First-principles data

Compound & Symmetry & System & Functional & Remark & Result \\
\hline
Ta$_{3}$N$_{5}$ in the amorphous state & - & one H2O molecule, at the minimum-energy site of one simulation cell, centre 2.36 Å from the closest atom of the guest-free glass, closest contact H···N = 1.85 Å & r2SCAN on r2SCAN+rVV10 geometries & not checked against measurements; a learned potential made the glass; bonds of the glass change; for the intact gas, which may also react with the glass & solution energy (relative to the free gas, negative if bound) -0.31 eV \\
CuAl2 & I4/mcm & Si on Al's site & optB86b-vdW on r2SCAN geometries & not checked against measurements & Si impurity formation energy, referenced to bulk Si and bulk Al 0.41 eV \\
an extra Mo atom in amorphous In2O3 & - & charge 0, mean over cells' lowest sites & r2SCAN+rVV10 on r2SCAN geometries & not checked against measurements; a learned potential made the glass; charge or spin leaves the guest in some cells & solution energy with respect to elemental bulk Mo -0.35 eV; formation energy with μ_Mo set to the energy of an isolated Mo atom -6.33 eV \\
amorphous SiO2 & - & one H2 molecule, at one cell's lowest site, centred 3.12 Å from the nearest atom of the undisturbed glass, closest contact H to O 2.80 Å & r2SCAN on r2SCAN+rVV10 geometries & not checked against measurements; a learned potential made the glass & solution energy (relative to the free gas, negative if bound) -0.04 eV \\
trigonal W$_{2}$C & P$\bar{3}$1m, no. 162 & substitutional Ni impurity at the W site & RPBE on r2SCAN geometries & not checked against measurements & Ni impurity formation energy, referenced to bulk Ni and bulk W 0.57 eV \\
cubic W & Pm$\bar{3}$n, no. 223 & substitutional Co dopant, lowest-energy inequivalent site & optB86b-vdW on r2SCAN geometries & not checked against measurements & Co defect formation energy (reference: elemental bulk Co) 0.49 eV \\
tetragonal Ru$_{2}$Al$_{3}$ & I4/mmm, no. 139 & Cl in an interstitial position, most favorable position, Cl surrounded by 2 Al and 4 Ru atoms, supplied by HCl decomposition with H$_{2}$ evolution & r2SCAN+rVV10 on rescaled r2SCAN geometries & not checked against measurements & E$_{sol}$ (no ZPE) 5.04 eV; ZPE-corrected solution energy (ZPE from r2SCAN) 5.06 eV \\
hydrogenated a-SiC containing 42 atom % H (Si$_{40}$C$_{44}$H$_{60}$ supercell) & - & one Cl2 molecule, at the minimum-energy site of one simulation cell, centre 2.67 Å from the closest atom of the guest-free glass, closest contact Cl···H = 2.07 Å & rev-vdW-DF2 on r2SCAN+rVV10 geometries & not checked against measurements; the glass is a bond-switching model; for the intact gas, which may also react with the glass & solution energy (relative to the free gas, negative if bound) -0.52 eV \\